Ba3WO6 (P21/c) / DFT (r2SCAN) / shear modulus μ: 32.1 GPa / Young's modulus (Y): 87.2 GPa / Poisson's ratio ν: 0.36 / density: 6.77 g cm⁻³ / hydrostatic bulk modulus: 104 GPa / universal anisotropy index (5G_V/G_R + K_V/K_R − 6): 1.6
La2NTeF (I-4m2) / DFT (r2SCAN) / shear modulus μ: 31.7 GPa / Young's modulus (Y): 82.3 GPa / Poisson's ratio ν: 0.30 / density: 6.37 g cm⁻³ / hydrostatic bulk modulus: 66.7 GPa / universal anisotropy index (5G_V/G_R + K_V/K_R − 6): 1.2
AgMnVO4 (Pnma) / r2SCAN+U / shear modulus μ: 35.0 GPa / Young's modulus (Y): 94.5 GPa / Poisson's ratio ν: 0.35 / density: 5.26 g cm⁻³ / hydrostatic bulk modulus: 103 GPa / universal anisotropy index (5G_V/G_R + K_V/K_R − 6): 0.16
SrPd2Ag (R-3m) / DFT (r2SCAN) / shear modulus μ: 33.3 GPa / Young's modulus (Y): 88.9 GPa / Poisson's ratio ν: 0.34 / density: 8.38 g cm⁻³ / hydrostatic bulk modulus: 90.1 GPa / universal anisotropy index (5G_V/G_R + K_V/K_R − 6): 0.39